Simulation summary

According to OFR2, Bi substituting for As (site 2 of 2) in B5P2As2Sb (R3m) (1 in 6) has a substitutional energy of 2.2 eV.
According to PBEsol, $\mathrm{As_{Si}}$ in tetragonal BaRh$_4$Si$_4$ (#87) (substitution level 1/12) has a substitutional energy of 0.7 eV.
According to SG4, Ga substituting for Zn in Ta2MoZn (P4/mmm) (1 in 8) (remark: doubtful: it includes the strain energy of another functional's geometry) has a substitutional energy of -0.6 eV.
According to r2SCAN, $\mathrm{Bi_{Ge}}$ (3-fold site) in monoclinic La$_3$Co$_2$Ge$_4$ (#12) (substitution level 1/12) has a substitutional energy of 0.8 eV.
At the r²SCAN+rVV10 level, $\mathrm{In_{Ga}}$ in chalcopyrite AgGaSe$_2$ (substitution level 1/8) (remark: doubtful: it includes the strain energy of another functional's geometry) shows a substitutional energy of 0.1 eV.
At the PBEsol level, $\mathrm{Bi_{Pb}}$ in monoclinic MgPbSn$_2$Te$_4$ (#10) (substitution level 1/4) (remark: doubtful: it includes the strain energy of another functional's geometry) shows a substitutional energy of 0.7 eV.
At the HSE06 level, $\mathrm{O_{C}}$ in trigonal V$_4$In$_2$CN (#164) (substitution level 1/4) shows a substitutional energy of -1.9 eV.
At the HSE06 level, $\mathrm{Sr_{Ba}}$ in orthorhombic Ba$_2$Sc$_2$O$_5$ (#55) (substitution level 1/8) (remark: doubtful: it includes the strain energy of another functional's geometry) shows a substitutional energy of 0.0 eV.
According to r²SCAN+D3(BJ), $\mathrm{Ga_{In}}$ in orthorhombic CaZnIn (#62) (substitution level 1/8) has a substitutional energy of 0.0 eV.
At the MACE-MPA-0 (machine-learned potential) level, $\mathrm{Sb_{P}}$ (site 4 of 5) in trigonal In$_5$GaP$_5$As (#156) (substitution level 1/20) shows a substitutional energy of 0.6 eV.
According to LDA, In substituting for Mg in MgCdZn2Se4 (Pmm2) (1 in 4) (remark: doubtful: it includes the strain energy of another functional's geometry) has a substitutional energy of 2.4 eV.
According to HSE06, $\mathrm{Hg_{Zn}}$ in orthorhombic MgCdZn$_2$Te$_4$ (#38) (substitution level 1/8) (remark: doubtful: it includes the strain energy of another functional's geometry) has a substitutional energy of 0.7 eV.
According to SevenNet-l3i5 (machine-learned potential), $\mathrm{Lu_{Sc}}$ (site 2 of 2) in monoclinic Sc$_6$GeSe$_2$S$_3$ (#12) (substitution level 1/18) has a substitutional energy of -0.1 eV.
According to r2SCAN, V substituting for Zr (12-fold site) in Zr5Te4 (I4/m) (1 in 15) has a substitutional energy of 1.1 eV.
At the LDA level, $\mathrm{In_{Ti}}$ in trigonal Ti$_2$SnS$_6$ (#162) (substitution level 1/6) (remark: doubtful: it includes the strain energy of another functional's geometry) shows a substitutional energy of 3.4 eV.
At the r2SCAN level, $\mathrm{Sb_{Ge}}$ (site 3 of 5) in monoclinic Ge$_5$Si$_2$C (#6) (substitution level 1/20) shows a substitutional energy of 0.3 eV.
At the MACE-MPA-0 (machine-learned potential) level, $\mathrm{Ag_{Ni}}$ in hexagonal Y$_5$NiPb$_3$ (#193) (substitution level 1/4) shows a substitutional energy of 0.2 eV.
At the r²SCAN+D3(BJ)-ATM+SOC level, $\mathrm{Au_{Hg}}$ in tetragonal Ba$_2$Hg (#139) (substitution level 1/9) shows a substitutional energy of -0.1 eV.
At the r2SCAN level, $\mathrm{Mo_{W}}$ (site 1 of 3) in trigonal TaW$_3$S$_5$Se$_3$ (#156) (substitution level 1/9) (remark: doubtful: it includes the strain energy of another functional's geometry) shows a substitutional energy of -0.3 eV.
At the r2SCAN level, $\mathrm{As_{S}}$ (site 5 of 8) in trigonal Sn$_3$Pt$_2$S$_8$Se$_2$ (#156) (substitution level 1/24) (remark: doubtful: it includes the strain energy of another functional's geometry) shows a substitutional energy of 0.8 eV.
According to rVV10, Br substituting for S (site 4 of 4) in W2VReS8 (Pmm2) (1 in 16) has a substitutional energy of 1.2 eV.
At the r²SCAN+D3(BJ)-ATM level, $\mathrm{Cl_{C}}$ (next to 3 Ti and 3 V) in rhombohedral Ti$_4$VAl$_2$C$_3$ (#166) (substitution level 1/12) shows a substitutional energy of 2.5 eV.
According to HSE06+D3(BJ), $\mathrm{Te_{I}}$ (site 1 of 2) in orthorhombic H$_2$I$_3$ (#43) (substitution level 1/18) (remark: doubtful: it includes the strain energy of another functional's geometry) has a substitutional energy of -0.2 eV.
At the PBEsol level, Ti substituting for Zr in Zr6PtPd (Pm-3) (1 in 24) shows a substitutional energy of 0.1 eV.
At the r2SCAN level, $\mathrm{Hf_{Sc}}$ (site 2 of 3) in monoclinic Sc$_5$Si$_6$ (#10) (substitution level 1/20) shows a substitutional energy of 0.1 eV.
At the HSE06 level, $\mathrm{Ir_{Al}}$ in hexagonal AlB$_2$ (#191) (substitution level 1/24) (remark: doubtful) shows a substitutional energy of 0.7 eV.
At the PBEsol level, $\mathrm{Co_{Pd}}$ in rhombohedral PtPd$_3$Ga$_4$ (#146) (substitution level 1/12) shows a substitutional energy of 1.2 eV.
According to rMS-RPBEl, $\mathrm{P_{S}}$ (site 4 of 10) in trigonal Hf$_2$Zr$_2$NbS$_{10}$ (#156) (substitution level 1/30) (remark: doubtful: it includes the strain energy of another functional's geometry) has a substitutional energy of 2.8 eV.
At the PBEsol level, chlorine replacing oxygen in MoTiBa2O6 (I4/mmm, No. 139) (1 in 18) shows a substitutional energy of 3.8 eV.
At the PET-OMat-S (machine-learned potential) level, $\mathrm{Bi_{Nb}}$ in trigonal Hf$_2$NbS$_3$Te$_3$ (#156) (substitution level 1/4) (remark: doubtful: it includes the strain energy of another functional's geometry) shows a substitutional energy of 2.1 eV.
At the mBEEF level, Ba substituting for Ca (site 3 of 5) in SrCa11 (P4/mmm) (1 in 22) (remark: doubtful: it includes the strain energy of another functional's geometry) shows a substitutional energy of 0.2 eV.
At the r2SCAN level, Ni substituting for Pd in PdAuAgIn (I-4m2) (1 in 8) shows a substitutional energy of 1.1 eV.